Formula & System & Functional & Remark & W-Cl distance in the transition state (breaking bond) [Å] & Magnitude of the transition state's imaginary frequency (rigid slab) [cm-1] & Net Bader charge on the adsorbate in the transition state [e] & Zero-point correction to the forward barrier [eV] \\
\hline
WCl$_{6}$* → WCl$_{5}$* + Cl* step on Si-terminated t-WSi$_{2}$(112) at a CH$_{3}$ precoverage of 4.8 nm⁻² & 1.24 nm² cell & rev-vdW-DF2 & the barrier may be too high, as the path starts above the reactants' lowest state; the layer rearranges into a higher form than its reference, and a lower one may exist & 3.38 & 12 & -0.94 & -0.01 \\